Calculated properties

formula & symmetry & system & theory & remark & result \\
\hline
N4 P2 Sn1 & #35 & T/K = 600 & DFT (r2SCAN) & - & lattice thermal conductivity within one 100 nm grain (a) 3.4 W/(m K); lattice thermal conductivity within one 100 nm grain (b) 3.4 W/(m K); lattice thermal conductivity within one 100 nm grain (c) 3.1 W/(m K) \\
rhombohedral tungsten(IV) sulfide & - & - & r²SCAN+rVV10 & - & mean linear thermal expansion (1000 K) 7.8 ppm/K; mean linear thermal expansion (1300 K) 7.8 ppm/K \\
ordered Sr0.75Ca0.25Se & #123 & - & r²SCAN+rVV10 and r²SCAN & - & hole Frohlich coupling 2.16; hole polaron binding 59 meV; hole polaron mass 1.1 m_e; mean longitudinal polar phonon 27 meV \\
Zn4V2O9 & P21 & - & DFT (r2SCAN) & signs depend on the cell's orientation & Pockels coefficient (r32) 0.36 pm/V; Pockels coefficient (r43) 0.26 pm/V \\
double perovskite La2MgRhO6 & - & - & DFT (r2SCAN) & - & mean phonon frequency (La) 122 cm-1; mean phonon frequency (Mg) 346 cm-1; mean phonon frequency (Rh) 264 cm-1; mean phonon frequency (O) 391 cm-1 \\
Bi1 O6 Sc1 Sr2 & #148 & - & DFT (r2SCAN) & has imaginary modes; without LO-TO splitting & highest zone-center phonon 714 cm-1 \\
spinel Tm2MgSe4 & - & T/K = 600 & r²SCAN+rVV10 & - & lattice thermal conductivity 2.5 W/(m K); isotopically pure lattice thermal conductivity 2.6 W/(m K); lattice thermal conductivity in 100 nm grains 1.6 W/(m K); lattice thermal diffusivity 1.7 mm²/s; isochoric heat capacity 1.53 MJ/(m³ K); heat capacity weighted anharmonic linewidth percent of frequency 3.0 \\
YPd2Ga & Pnma & - & DFT (r2SCAN) & - & highest phonon frequency 241 cm-1; mean phonon frequency 132 cm-1; Debye temperature of the mean phonon frequency 254 K; widest phonon gap 9 cm-1; zero point energy 24.6 meV/atom; isochoric specific heat at 298 K 0.258 J/(g K) \\